Calculated properties

PBEsol predicts that the (001) surface plane of Al2CuMg [Cmcm, no. 63] (thickness t = 3.6 Å) has a surface formation energy of 1.61 J/m^2. PET-MAD-S 1.6 (machine-learned potential) gives the (11-20) surface of CsNaCl2 [R-3m] (11.1 Å film) a surface formation energy of 0.22 J/m^2. LDA predicts that the (110) surface plane of hafnium zirconate [I4_1/a, no. 88] (thickness t = 3.6 Å) (remark: doubtful: it includes the strain energy of another functional's geometry) has a surface formation energy of 1.27 J/m^2. LDA gives the (010) surface plane of MgO2Zn [Cm, no. 8] (thickness t = 6.5 Å) a surface formation energy of 1.44 J/m^2. BLYP predicts that the (100) surface plane of distrontium copper trioxide [Immm, no. 71] (thickness t = 3.6 Å) (remark: doubtful: it includes the strain energy of another functional's geometry) has a surface formation energy of 0.89 J/m^2. PBEsol predicts that the (11-20) surface plane of Hf3N4Zr [R-3m, no. 166] (thickness t = 4.8 Å) has a surface formation energy of 3.08 J/m^2. PBEsol+D3(BJ) predicts that the (100) surface of Ga2NAs [Pmn21] (7.1 Å film) (remark: doubtful: it includes the strain energy of another functional's geometry) has a surface formation energy of 1.07 J/m^2. PBEsol+D3(BJ) predicts that the (001) surface of Cs2O [Pnnm] (10.5 Å film) (remark: doubtful: it includes the strain energy of another functional's geometry) has a surface formation energy of 0.48 J/m^2. PET-OMat-S (machine-learned potential) gives the (11-20) surface plane of C2MoSi [R3m, no. 160] (thickness t = 9.3 Å) a surface formation energy of 1.84 J/m^2. PBE predicts that the (010) surface plane of disilver sulfide [Cmcm, no. 63] (thickness t = 7.4 Å) has a surface formation energy of 0.12 J/m^2. r2SCAN+D3(BJ) predicts that the (010) surface plane of Ga2GeO7Si [Cm, no. 8] (thickness t = 12.2 Å) has a surface formation energy of 1.70 J/m^2. MACE-MPA-0 (machine-learned potential) predicts that the (100) surface plane of BaHf2O6Sr [I-42m, no. 121] (thickness t = 5.8 Å) has a surface formation energy of 0.97 J/m^2. revPBE gives the (110) surface plane of chalcopyrite silver indium disulfide [I-42d, no. 122] (thickness t = 8.4 Å) (remark: doubtful: it includes the strain energy of another functional's geometry) a surface formation energy of 0.26 J/m^2. PBE gives the (11-20) surface plane of θ-tantalum(III) nitride (thickness t = 5.9 Å) a surface formation energy of 3.01 J/m^2. SevenNet-l3i5 (machine-learned potential) predicts that the (001) surface plane of GeO4Sn [P2_1/c, no. 14] (thickness t = 7.5 Å) has a surface formation energy of 1.18 J/m^2. PBE gives the (001) surface plane of ruthenium diselenide [Pa-3, no. 205] (thickness t = 11.9 Å) (remark: doubtful: it includes the strain energy of another functional's geometry) a surface formation energy of 0.95 J/m^2. PBE gives the (11-20) surface plane of Ag2BaS2 [P-3m1, no. 164] (thickness t = 8.8 Å) a surface formation energy of 0.39 J/m^2. PBE predicts that the (111) surface plane of body-centered cubic gold (thickness t = 9.4 Å) (remark: doubtful: it includes the strain energy of another functional's geometry) has a surface formation energy of 0.85 J/m^2. Experiment gives Au (Fm-3m) a mean surface energy of 1.41 J/m² (near melting point). SevenNet-0 (machine-learned potential) predicts that the (10-11) surface plane of AlCu4 [R-3m, no. 166] (thickness t = 9.0 Å) has a surface formation energy of 1.21 J/m^2. LDA predicts that the (100) surface of TiNiSi2 [Pmmn] (3.8 Å film) (remark: doubtful: it includes the strain energy of another functional's geometry) has a surface formation energy of 1.73 J/m^2. PET-OMat-S (machine-learned potential) gives the (11-20) surface plane of PbSe2Sn [R-3m, no. 166] (thickness t = 6.4 Å) a surface formation energy of 0.47 J/m^2. MACE-MPA-0 (machine-learned potential) gives the (100) surface of W2CoB2 [Immm] (7.9 Å film) a surface formation energy of 3.95 J/m^2. LDA predicts that the (100) surface of Ni3Te2 [P21/m] (12.2 Å film) (remark: doubtful: it includes the strain energy of another functional's geometry) has a surface formation energy of 0.47 J/m^2. PBEsol gives the (010) surface plane of AsIn2Sb [Cm, no. 8] (thickness t = 20.1 Å) a surface formation energy of 0.49 J/m^2. r2SCAN+SOC gives the (010) surface plane of AsAuClLi [Pmmn, no. 59] (thickness t = 11.9 Å) (remark: doubtful: it includes the strain energy of another functional's geometry) a surface formation energy of 0.49 J/m^2. PET-OMat-S (machine-learned potential) gives the (010) surface plane of GeNbSiTi [Cm, no. 8] (thickness t = 3.6 Å) a surface formation energy of 1.54 J/m^2. PBEsol predicts that the (100) surface of Cd2ZnS2Se [Imm2] (8.1 Å film) has a surface formation energy of 0.40 J/m^2. PBEsol predicts that the (100) surface plane of lithium metagermanate [Cmc2_1, no. 36] (thickness t = 9.6 Å) has a surface formation energy of 0.60 J/m^2. PBEsol gives the (0001) surface plane of Mg2Sb2Yb [P-3m1, no. 164] (thickness t = 14.8 Å) a surface formation energy of 0.59 J/m^2. SevenNet-0 (machine-learned potential) predicts that the (11-20) surface plane of AlN2W [P3m1, no. 156] (thickness t = 9.0 Å) has a surface formation energy of 0.97 J/m^2. BLYP predicts that the (100) surface of LaFe2AsN [Cmcm] (3.8 Å film) (remark: doubtful: it includes the strain energy of another functional's geometry) has a surface formation energy of 0.99 J/m^2. PBE predicts that the (11-20) surface plane of LuO3Y [P-3m1, no. 164] (thickness t = 7.2 Å) has a surface formation energy of 1.39 J/m^2.